Computed values

Formula; Case; Functional; Remark; Result
amorphous InGaZnO4 of low density (5.53 g/cm³); "Zn atom (bonded to 4 O; 2.99 Å from the defect) at an O vacancy (charge 0; the missing O was bonded to 1 In and 2 Ga; nearest metals Ga at 1.6 Å, In at 1.7 Å, Ga at 2.5 Å, Zn at 3.0 Å and Ga at 3.5 Å)"; LAK on r²SCAN geometries; "such values missed their lab check; a learned potential made the glass"; electric quadrupole interaction constant C_Q(⁶⁷Zn) 15.6 MHz
amorphous indium-zinc oxide (5:1 In:Zn); Zn atom (bonded to 4 O at 1.92 to 1.97 Å), no defects, quench #2; HSE06 on r²SCAN geometries; "such values missed their lab check; a learned potential made the glass"; electric quadrupole interaction constant C_Q(⁶⁷Zn) -17.5 MHz
amorphous gallium-zinc oxide (1:1 Ga:Zn); "Zn atom (neighbours O at 1.99, 2.05, 2.06 and 2.21 Å; H at 1.72 Å; nearest metal Zn at 2.91 Å; 1.72 Å from the defect) at interstitial H (charge -1; as H on metal; nearest metals Zn at 1.7 Å, Zn at 1.8 Å, Ga at 2.5 Å, Zn at 3.1 Å and Ga at 3.3 Å)"; HSE06 on r²SCAN geometries; "such values missed their lab check; a learned potential made the glass; usually not the lowest form at this charge"; "electric quadrupole interaction constant C_Q(⁶⁷Zn) 24.3 MHz; electric-field-gradient (EFG) asymmetry η 0.11"
amorphous oxide with a metal composition of In:Ga:Zn = 2:1:1; "Zn atom (bonded to 4 O; 2.87 Å from the defect) at an O vacancy (charge +2; the missing O was bonded to 3 In and 1 Zn; nearest metals In at 2.2 Å, In at 2.2 Å, In at 2.4 Å, Zn at 2.9 Å and In at 3.6 Å)"; HSE06 on r²SCAN geometries; "such values missed their lab check; a learned potential made the glass; includes a lasting rearrangement of the glass"; electric quadrupole interaction constant C_Q(⁶⁷Zn) -33.9 MHz
amorphous oxide with a metal composition of In:Ga:Zn = 2:1:3; Zn atom (bonded to 4 O at 1.87 to 2.16 Å), no defects, quench #1; HSE06 on r²SCAN geometries; "such values missed their lab check; a learned potential made the glass"; electric quadrupole interaction constant C_Q(⁶⁷Zn) -35.2 MHz
amorphous oxide with a metal composition of In:Ga:Zn = 1:3:2; "Zn atom (bonded to 5 O; 2.90 Å from the defect) at an O vacancy holding one H (charge +1; as H on metal; the missing O was bonded to 1 In and 3 Ga; nearest metals Ga at 1.6 Å, Ga at 2.3 Å, In at 2.4 Å, Ga at 2.5 Å and Ga at 3.1 Å)"; LAK on r²SCAN geometries; "such values missed their lab check; a learned potential made the glass"; electric quadrupole interaction constant C_Q(⁶⁷Zn) -18.6 MHz
amorphous indium-zinc oxide (1:1 In:Zn); Zn atom (bonded to 4 O at 1.90 to 2.01 Å), no defects, quench #3; r²SCAN; "such values missed their lab check; a learned potential made the glass"; "electric quadrupole interaction constant C_Q(⁶⁷Zn) -15.9 MHz; electric-field-gradient (EFG) asymmetry η 0.17"
amorphous indium-zinc oxide (1:3 In:Zn); "Zn atom (with a share of the trapped electrons; neighbours O at 1.94, 2.06 and 2.33 Å; nearest metal Zn at 2.44 Å; 2.71 Å from the defect) at interstitial H (charge -1; as a hydroxyl; nearest metals Zn at 2.2 Å, Zn at 2.4 Å, Zn at 2.4 Å, In at 2.6 Å and Zn at 2.7 Å)"; LAK on r²SCAN geometries; "such values missed their lab check; a learned potential made the glass; it may ionize in a larger cell; metals trap two of the electrons, and in HSE06 such forms are almost never as stable as charge +1; includes a lasting rearrangement of the glass"; "electric quadrupole interaction constant C_Q(⁶⁷Zn) -25.5 MHz; electric-field-gradient (EFG) asymmetry η 0.82"
amorphous oxide with a metal composition of In:Ga:Zn = 1:1:4; "Zn atom (bonded to 4 O; 3.36 Å from the defect) at an O vacancy (charge 0; the missing O was bonded to 1 Ga and 3 Zn; nearest metals Zn at 1.5 Å, Ga at 1.6 Å, Zn at 2.2 Å, Zn at 2.6 Å and Zn at 2.8 Å)"; LAK on r²SCAN geometries; "such values missed their lab check; a learned potential made the glass; includes a lasting rearrangement of the glass"; electric quadrupole interaction constant C_Q(⁶⁷Zn) -18.5 MHz
amorphous indium-zinc oxide (1:2 In:Zn); "Zn atom (bonded to 5 O; to 4 O without the defect; 3.62 Å from the defect) at an O vacancy (charge 0; the missing O was bonded to 2 In and 3 Zn; nearest metals Zn at 2.0 Å, In at 2.0 Å, Zn at 2.1 Å, In at 2.2 Å and Zn at 2.5 Å)"; LAK on r²SCAN geometries; "such values missed their lab check; a learned potential made the glass; it may ionize in a larger cell"; electric quadrupole interaction constant C_Q(⁶⁷Zn) -12.1 MHz
amorphous oxide with a metal composition of In:Ga:Zn = 5:1:3; "Zn atom (bonded to 4 O; 3.20 Å from the defect) at an O vacancy holding one H (charge +1; as H on metal; the missing O was bonded to 2 In and 1 Zn; nearest metals In at 2.1 Å, In at 2.1 Å, Zn at 2.2 Å, In at 3.2 Å and Zn at 3.2 Å)"; r²SCAN; "such values missed their lab check; a learned potential made the glass"; "electric quadrupole interaction constant C_Q(⁶⁷Zn) -16.3 MHz; electric-field-gradient (EFG) asymmetry η 0.70"
amorphous oxide with a metal composition of In:Ga:Zn = 1:3:6; "Zn atom (with a share of the trapped electrons; neighbours O at 2.02, 2.05 and 2.07 Å; nearest metal Zn at 2.51 Å; 5.13 Å from the defect) at interstitial H (charge -1; as a hydroxyl; nearest metals Zn at 2.5 Å, Zn at 2.6 Å, Zn at 2.7 Å, Ga at 2.8 Å and Ga at 2.8 Å)"; LAK on r²SCAN geometries; "such values missed their lab check; a learned potential made the glass; metals trap two of the electrons, and in HSE06 such forms are almost never as stable as charge +1"; "electric quadrupole interaction constant C_Q(⁶⁷Zn) 18.2 MHz; electric-field-gradient (EFG) asymmetry η 0.61"
amorphous indium-zinc oxide (2:1 In:Zn); Zn atom (bonded to 4 O at 1.98 to 2.04 Å), no defects, quench #2; LAK on r²SCAN geometries; "such values missed their lab check; a learned potential made the glass"; electric quadrupole interaction constant C_Q(⁶⁷Zn) 11.3 MHz
amorphous Ga-Zn oxide (Ga:Zn = 1:2); "Zn atom (bonded to 4 O; 2.52 Å from the defect) at interstitial H (charge -1; as a hydroxyl; nearest metals Ga at 2.4 Å, Zn at 2.5 Å, Zn at 2.5 Å, Zn at 2.6 Å and Zn at 3.0 Å)"; LAK on r²SCAN geometries; "such values missed their lab check; a learned potential made the glass; it may ionize in a larger cell; metals trap two of the electrons, and in HSE06 such forms are almost never as stable as charge +1"; electric quadrupole interaction constant C_Q(⁶⁷Zn) -15.6 MHz
amorphous In-Ga-Zn oxide (In:Ga:Zn = 2:2:1); Zn atom (bonded to 4 O at 1.92 to 2.06 Å), defect-free, quenched sample 7; LAK on r²SCAN geometries; "such values missed their lab check; a learned potential made the glass"; electric quadrupole interaction constant C_Q(⁶⁷Zn) 16.2 MHz
amorphous In-Ga-Zn oxide (In:Ga:Zn = 10:1:1); "Zn atom (bonded to 4 O; 3.19 Å from the defect) at interstitial H (charge -1; as H on metal; nearest metals Zn at 1.8 Å, In at 2.0 Å, In at 2.1 Å, Zn at 3.2 Å and In at 3.3 Å)"; r²SCAN; "such values missed their lab check; a learned potential made the glass; usually not the lowest form at this charge"; "electric quadrupole interaction constant C_Q(⁶⁷Zn) -6.5 MHz; electric-field-gradient (EFG) asymmetry η 0.86"
amorphous In-Ga-Zn oxide (In:Ga:Zn = 1:2:1); "Zn atom (neighbours O at 1.84, 1.88 and 1.90 Å; nearest metal Zn at 3.02 Å; 2.11 Å from the defect) at an O vacancy (charge +2; the missing O was bonded to 2 Ga and 1 Zn; nearest metals Zn at 2.1 Å, Ga at 2.7 Å, Ga at 2.9 Å, Ga at 3.3 Å and Ga at 3.3 Å)"; HSE06 on r²SCAN geometries; "such values missed their lab check; a learned potential made the glass; includes a lasting rearrangement of the glass"; "electric quadrupole interaction constant C_Q(⁶⁷Zn) 56.6 MHz; electric-field-gradient (EFG) asymmetry η 0.28"
amorphous oxide with a metal composition of In:Ga:Zn = 1:1:2; "Zn atom (bonded to 4 O; 3.03 Å from the defect) at interstitial H (charge -1; as a hydroxyl; nearest metals Zn at 2.4 Å, Zn at 2.4 Å, Zn at 2.5 Å, Ga at 2.8 Å and In at 3.0 Å)"; LAK on r²SCAN geometries; "such values missed their lab check; a learned potential made the glass; it may ionize in a larger cell; metals trap two of the electrons, and in HSE06 such forms are almost never as stable as charge +1"; electric quadrupole interaction constant C_Q(⁶⁷Zn) -12.5 MHz